Simulation summary

RPBE run on single Co self-adatom on Co(0001) under 1.5% biaxial compression finished: nearest-neighbor Co distance at the saddle point of the minimum-barrier hop = 2.23 Å, height h at the TS of the most favorable hop, above the top atom of the clean surface = 1.77 Å, Bader charge at the saddle point of the lowest-barrier hop = 0.08 e, magnitude of the adatom's Hirshfeld magnetic moment (spin only) at the easiest hop's transition state = 2.18 μ_B